First-principles data

According to LDA, rhombohedral Pd₃Si₂ [#166] (biaxially strained by -1.2% in the (0001) plane) has an electronic density of states near the Fermi level (within about 0.2 eV) of 0.470 states/eV per atom. At the PBEsol+DMFT level, Au2PdSn [R3m] shows a maximum PM-phase persistent d-shell moment of 0.014 μ_B, a highest instantaneous on-site magnetic moment of the d electrons of 0.650 μ_B and a quasiparticle mass renormalization of 1.010. According to r2SCAN, orthorhombic ordered Mg₀.₅Hg₀.₅S [#31] has an electron effective mass m* of 0.20 m₀. According to HSE06, trigonal In₂Se [#164] has a wavenumber of the lowest-lying optical phonon at the Brillouin zone centre (negative if imaginary) of 77.53 cm⁻¹. According to optB88-vdW, orthorhombic ordered W₀.₅Mo₀.₅Ru [#47] has a wavenumber of the lowest-lying optical phonon at the Brillouin zone centre (negative if imaginary) of 84.07 cm⁻¹. According to r²SCAN+rVV10, tetragonal ordered In₀.₅Al₀.₅N [#122] (uniaxial strain ε = -0.5% along [001]) has a calculated direct gap Eg,dir of 1.799 eV. When In0.5Al0.5N (alloy, wurtzite, P63mc) is measured, the optical gap is 2.56 eV (film, sputtered on sapphire, degenerate n-type 10^20-10^21 cm-3, Burstein-Moss shifted). According to PBEsol, orthorhombic Ge [#63] has an electronic density of states near the Fermi level (within about 0.2 eV) of 0.436 states/eV per atom and a Fermi-surface average of vF of 14.21 10⁵ m/s. According to WC, trigonal ordered HgS₀.₅Te₀.₅ [#156] has a calculated electronic band gap of 0.0 eV. At the SevenNet-l3i5 (machine-learned potential) level, tetragonal ordered SrS₀.₂₅Se₀.₇₅ [#123] shows a heat of formation of -2.1 eV per atom. According to r2SCAN, Zr3In [Pmmm] has a wavenumber of the lowest-lying optical phonon at the Brillouin zone centre (negative if imaginary) of 109.7 cm⁻¹. At the LDA level, monoclinic ordered KTe₀.₅Se₁.₅ [#9] shows a mean atomic volume of 31 Å³/atom. According to MVS, rhombohedral KCu₄P₃ [#166] has a calculated electronic band gap of 0.0 eV.